DFT results

| Compound | Space group | System | Method | Remark | Result |
|---|---|---|---|---|---|
| Ti2WB2 | #127 | - | PET-OMat-S (machine-learned potential) | - | energy of formation -0.64 eV/atom |
| Ba2AlSiP(010) | #11 | d_slab = 4.3 Å | HSE12 | - | calculated band gap 0.93 eV |
| ErPdCu4 | F-43m | Li substituting for Pd, 1 in 4 | HSE | - | density of states within about 0.4 eV of the Fermi level 0.399 states/eV per atom; spin polarisation near the Fermi level 3.37 %; net spin moment of the cell 13.67 μB; largest spin moment on one atom 3.087 μB |
| RbFeS2O8 | #147 | nitrogen substitutional on oxygen (4-fold site), 1 out of 24 | r²SCAN | not the ground state | net spin moment of the cell 16 μB; largest spin moment on one atom 4.100 μB |
| Sr2Zn4InAl3 | #21 | gallium substitutional on zinc (site 2 of 3), 1 out of 12 | BLYP | doubtful: it includes the strain energy of another functional's geometry | substitution energy -0.14 eV |
| ZrNiAl | P-62m | - | DFT-LDA | - | density of states within about 0.4 eV of the Fermi level 0.586 states/eV per atom |
| Co8Sn | #139 | - | r²SCAN | - | volume 11.9 Å³/atom |
| In4AlPAs4 | I-4m2 | - | r²SCAN | - | energy of formation -0.43 eV/atom |
| Ti4CrPd3 | P4/mmm | (110) surface, 10.3 Å film | r²SCAN | doubtful | surface energy 1.68 J/m2 |
| Nb2B3(001) | #63 | d_slab = 7.8 Å | vdW-DF-C09 | doubtful: it includes the strain energy of another functional's geometry | surface energy 3.69 J/m2 |
| BiSbSTe2 | #8 | - | rev-vdW-DF2 | - | mean spacing of the layers 9.810 Å |
| In3GaN2As2(010) | #8 | d_slab = 3.8 Å | r²SCAN | - | ionization energy 5.51 eV |